Simulation summary

- low-density a-InGaZnO4 (ρ = 4.75 g/cm³), In atom (neighbours O at 2.12, 2.15, 2.17, 2.20 and 2.23 Å; nearest metal Zn at 3.17 Å; 4.34 Å from the defect) at interstitial H (charge 0; as H on metal; nearest metals Zn at 1.7 Å, Ga at 2.0 Å, Zn at 3.3 Å, Zn at 3.7 Å and In at 3.7 Å): HSE06 on r²SCAN geometries (remark: a learned potential made the glass; the structure isn't a minimum in HSE06; this method's Ga and In couplings were 30 to 70% too small in two measured radicals; the isotropic part lacks core polarization; this form is never the stable one in HSE06) ¹¹⁵In isotropic hyperfine coupling constant -47.6 MHz, principal hyperfine parameter Aii of ¹¹⁵In (smallest in magnitude) -46.4 MHz, principal value of A(¹¹⁵In) with the second-largest magnitude -48.2 MHz, principal ¹¹⁵In hyperfine coupling constant of greatest magnitude -48.3 MHz
- interstitial B at the (101)[010] symmetric tilt grain boundary in θ-CuAl2, one solute atom per 0.92 nm²: DFT (PBEsol) (remark: not checked against measurements; a lower structure of the clean boundary exists) change in ideal work of separation per segregant atom, Rice-Wang thermodynamic model, segregant at its most favourable site on either fracture surface (negative if embrittling) 0.03 eV
- HfCl4···SiH3N(CH3)2 reactant complex on the gas-phase ligand-exchange pathway to Hf(N(CH3)2)Cl3 + SiH3Cl, total electron spin 0: ωB97M-V//ωB97X-D3(BJ) (remark: not checked against measurements) enthalpy minus the summed enthalpies of the isolated reactants, all at 298 K -80.2 kJ/mol
- magnesium-doped HfO2 in the polar Pca2_1 phase, Mg on 3.12% of cation sites with compensating V_O on 1.56% of O sites, (111) thin film, in-plane biaxial strain 0%, one Hf31MgO63 quasirandom supercell, homogeneous ferroelectric switching along the Pbcm path in which O²⁻ penetrates the cation planes: DFT (LDA) (remark: not checked against measurements) transition-state energy for polarization switching, relative to the initial polar state 161.2 meV per formula unit, reaction energy of polarization switching, E_final − E_initial, without dopant rearrangement -0.1 meV per formula unit, spontaneous polarisation along c, taken as half the switched charge 66.3 μC/cm²
- B2 MgAg (space group Pm-3m): r²SCAN with spin–orbit coupling (remark: not checked against measurements) combined area of the spin-up and spin-down Fermi surfaces 33.0 Å⁻², ⟨vF⟩ 14.0 ×10⁵ m/s, density of states at the Fermi level 0.271 states/(eV atom)
- dimolybdenum carbide (Mo2C) (space group Pbcn, orthorhombic), interstitial H diffusion: PBEsol on rescaled r²SCAN geometries (remark: not checked against measurements) migration energy for three-dimensional diffusion excluding zero-point energy 1.08 eV, ZPE-corrected 3D migration barrier (ZPE from r2SCAN) 1.15 eV
- amorphous In-Ga-Zn oxide (In:Ga:Zn = 2:1:1), O atom (bonded to 1 In, 1 Ga and 2 Zn at 1.81 to 2.55 Å), defect-free, quenched sample 5: LAK on r²SCAN geometries (remark: such values missed their lab check; a learned potential made the glass) oxygen-17 quadrupolar coupling C_Q -4.36 MHz
- adsorbed cyclo-C(CH2CH3)CH2CH2CH2CHCH on the (111) surface of molybdenum: optB88-vdW//rev-vdW-DF2 (remark: the same calculation in rev-vdW-DF2 missed its lab check) reaction energy of formation from gaseous CH4 and gaseous H2 5.02 eV
- wurtzite GaN (space group P63mc), Mn on Ga's site next to a vacancy of Ga, net spin 4 μB at charge +1 and 5 μB at charge 0: hybrid DFT (HSE06) (remark: the spin is unsure; a lower electronic state was found; from an extrapolated curve; such barriers missed their lab check, and real ones can be far lower) ΔEb for electron capture, q = +1 (classical, from potential energy curves along the configuration coordinate) 0.71 eV, ΔEb for hole capture, q = 0 (classical, from potential energy curves along the configuration coordinate) 0.05 eV
- o-Hf0.5Zr0.5O2(100) on a-SiO2, Zr atom (bonded to 6 O at 2.01 to 2.29 Å; 2.2 Å from the defect's centre; 3.7 Å into the orthorhombic Hf0.5Zr0.5O2 from the interface) at an O vacancy (charge +1; spin moment 1 μB; 3.0 Å into the orthorhombic Hf0.5Zr0.5O2 from the interface) in a stack: r²SCAN ΔSCF on HSE06 geometries (remark: atoms' shifts narrowly missed their lab check; one small model of the interface; the alloy is an ordered stand-in; the mean of any spin-split line; includes a move of the unpaired electrons, which photoemission may not show) core-level Zr 3d binding-energy shift (relative to the mean line inside the orthorhombic Hf0.5Zr0.5O2 without the defect) -0.80 eV
- gaseous PH2(SiH3), name: (silyl)phosphine: r²SCAN-D4//ωB97X-D3(BJ) (remark: not checked against measurements) vertical ionisation energy (VIE) 9.74 eV, adiabatic ionisation energy 8.86 eV
- Ga2O3 (space group C2/m), β-gallia-type structure, axes b < c < a, β = 104°, in uniaxial strain normal to (100), lateral lattice held: DFT (r2SCAN) (remark: on a k-mesh that may miss the band edges; past the first instability in r2SCAN) calculated band gap at 9% tensile strain 2.23 eV, calculated band gap at 9.8% tensile strain 2.21 eV, calculated band gap at 10.5% tensile strain 2.24 eV, calculated band gap at 12% tensile strain 2.30 eV
- 4H-silicon carbide, Ta substituting for Si, Si(k) site, total magnetization 0 μ_B (q = +1) and 1 μ_B (q = 0): DD-r²SCAN (remark: such values missed their lab check) free-to-bound emission linewidth at 0 K (electron capture in charge state +1) 0.30 eV, 0 K emission peak width (FWHM) for capture of a VBM hole by the 0 charge state 0.34 eV
- baddeleyite-type hafnia, Mn substituting for Hf, charge 0, spin 3/2, about C1 symmetry, nucleus: O with 1 Mn at 2.03 Å and 3 Hf at 2.16 to 2.27 Å, 2.03 Å from the atom with the most spin: r²SCAN on HSE06 geometries electric quadrupole interaction constant eQV_zz/h of O-17 -3.52 MHz, atomic spin population (Voronoi partitioning) -0.011 electrons
- H-terminated Ge(110) (apart from the reaction site), cell's unreacted Ge-H bonds (9, held in place) around the step SiH4(g) → SiH3* + H* (at two bonded surface atoms (bare Ge and bare Ge)), cell area 1.4 nm²: PBEsol Born charges (remark: not checked against measurements; the product may have lower forms; rough, from few k-points) post-reaction IR intensity summed over their stretching modes, with the field perpendicular to the surface 115 km/mol
- one Mo atom on free-standing monolayer graphene with a single-hexagon pore of six missing atoms, adsorption geometry, 66-atom sheet under periodic boundary conditions: r²SCAN+rVV10 E_vac − EF on the atom's side 4.93 eV
- gas-phase protolysis transition state [WF6···CH3CH(CH3)OH]‡ leading to W(CH3CH(CH3)O)F5 + HF, on the singlet potential energy surface: ωB97X-D3(BJ) distance between the H and F atoms of the bond being made 1.08 angstrom, BO_Mayer(H–F) of the forming bond 0.59
- rhombohedral LAO, Al vacancy paired with an O vacancy, charge -1, atom: Al with 6 O at 1.82 to 1.92 Å, 3.8 Å from the defect: PBEsol ΔSCF on r²SCAN geometries (remark: such values missed their lab check, which had only other elements) ΔBE(Al 2p) vs. defect-free bulk -0.42 eV
- α-Al2O3(0001) (hydroxylated, bridging OH: 15.3 nm⁻²), band of the bend of OH bonded to two Al and Hf (mixed with the symmetric Hf-O stretch of O bonded to two Al and Hf; the 2nd highest in wavenumber of 3 such; 2 modes per cell) at the reacting site after the step O-H* + O-HfCl3* → (O)2HfCl2* + HCl (earlier: HfCl4 binds at O-H and loses Cl as HCl), cell area 1.4 nm²: r²SCAN+rVV10 (remark: not checked against measurements; the product may have lower forms) out-of-plane IR intensity per cell 65 km/mol
- amorphous In-Ga-Zn oxide (In:Ga:Zn = 2:2:1), O atom (bonded to 2 Ga and 1 Zn; 1.70 Å from the defect) at interstitial H (charge +1; as a hydroxyl; nearest metals Zn at 2.3 Å, Zn at 2.5 Å, In at 2.7 Å, Ga at 2.9 Å and Ga at 3.0 Å): HSE06 on r²SCAN geometries (remark: such values missed their lab check; a learned potential made the glass; includes a lasting rearrangement of the glass) oxygen-17 quadrupolar coupling C_Q -3.74 MHz
- wurtzite Al0.75Sc0.25N with Ga on 16.7% of the cation sites, (0001) film at -2% biaxial strain, one quasi-random Al28Sc12Ga8N48 cell: DFT (LDA) (remark: not checked against measurements) clamped static relative permittivity perpendicular to the c axis 9.47, static k value along c at fixed strain 11.44
- gas-phase reaction LaCl2I → LaCl2 + I: a collision-limit estimate on CCSD(T)//PBE0-D3(BJ) (remark: not checked against measurements) log₁₀ of the upper-bound high-pressure-limit rate coefficient in s⁻¹ at 200 °C -25.2, log₁₀ of the upper-bound high-pressure-limit rate coefficient in s⁻¹ at 300 °C -18.0, log₁₀ of the upper-bound high-pressure-limit rate coefficient in s⁻¹ at 400 °C -13.0
- thermal ALD of CoSi2 on Si-terminated CoSi2(111) from CoCl2, then SiH2I2, doses: 10 Pa for 2 s then 100 Pa for 10 s, with 5 s purges: a mean-field microkinetic model on rev-vdW-DF2 (worse than guessing on published processes) (remark: this model missed its lab check; growth from the precursor alone may be false; some by-products' volatility is assumed; saturation is unsure, as dense layers rebuild the surface; by-products leave only because the model's crowding weakens their binding; unlimited, CVD-like growth from an endless supply of gas, off the film's composition) net Co growth per cycle at 300 °C 1.2 atoms/nm², net Si growth per cycle at 300 °C 0.00 atoms/nm², net Co growth per cycle at 400 °C 15 atoms/nm², net Si growth per cycle at 400 °C 0.19 atoms/nm²
- CaZn5 (space group P6/mmm, hexagonal): DFT (PBEsol) (remark: not checked against measurements) λep 0.420, a-axis transport EPC constant 0.422, transport electron-phonon coupling constant λtr along c 0.370, ω_log 12.7 meV
- dissociative ionization of gaseous C2F5I by electron impact to give CF2I + CF3⁺ + 2 e⁻, parent molecule: pentafluoroiodoethane: PBE0-D3(BJ)//ωB97X-D3(BJ) minimum energy thermochemically required for the reaction at 0 K 12.70 eV
- iridium monosilicide (IrSi) (space group Pnma, orthorhombic), randomly located oxygen interstitial defects (O_i), concentration of 12.0 per 100 host sites: LDA on PBEsol geometries (remark: a cell changed shape, which a film might not allow) density of states at the Fermi level 0.26 states/(eV atom)
- bare Ru(0001), O atom (bonded to C, and to Ru of the surface; one of 2 alike) of intact adsorbed CoCp(CO)2, coverage 0.99 per nm²: PBEsol ΔSCF on r²SCAN+rVV10 geometries (remark: not checked against measurements; at best metastable, as a reacted form is lower) core-level O 1s binding-energy shift (relative to O bonded to C in gaseous CoCp(CO)2, after adding the adsorbate-free surface's work function) -3.02 eV
- displacement of H2O from [Ga(H2O)6]³⁺ by C3H3NS to form [Ga(C3H3NS)(H2O)5]³⁺ in aqueous solution, ligand, in any protonation state: thiazole: DLPNO-CCSD(T)/CBS//B3LYP-D4 plus ωB97M-V/SMD solvation with no outer waters (remark: the same calculation in ωB97M-V/SMD missed its lab check; the method's mean absolute error on like measurements is 9.5 log units) log10 of the complex formation constant at 25 °C 2.2
- SiO2 on pseudomorphic Si0.75Ge0.25(110) with the in-plane lattice constant of Si, Si dangling bond (backed by three Si, a centre of the Pb family) near the interface, 0.9 Å into the Si0.75Ge0.25 from interface 1, total charge 0, reaction: Si• + H2 → Si-H + H: HISS (remark: one path at one site in one model; the released atom ends up bonded, not free; the reactants have a lower arrangement; the products have a lower arrangement; the same calculation in HSE06 missed its lab check) reaction energy ΔEr (EFS − EIS) 0.16 eV
- the transition state of the gas-phase reaction SiCl(CH3)3 + Si(OH)(CH3)(OSiH3)2 → Si(CH3)(OSiH3)2(OSi(CH3)3) + HCl, singlet path; second reactant: a molecular model of a silanol beside a methyl; surface modeled: a low-k organosilicate: ωB97X-D3(BJ) distance between the H and Cl atoms of the bond being made 1.98 angstrom, BO_Mayer(H–Cl) of the forming bond 0.17
- a-SiO2, reaction Si-O + NH3 → Si-NH2 + H-O of one molecule with one Si-O bond, 3 typical bonds, averaged: r²SCAN+rVV10 (remark: barely checked against measurements; a learned potential made the glass; probably about 0.2 eV too low, to judge by coupled cluster on molecules) energy of the activated complex relative to the free gas and the bare glass 1.72 eV
- F at the Σ11 (113)[1-10] symmetric tilt grain boundary in fcc Ir, substituting on the most open Ir site, one solute atom per 0.86 nm²: DFT (r2SCAN) (remark: this method missed its lab check) E_seg relative to a substitutional site in bulk Ir (negative if bound) -0.85 eV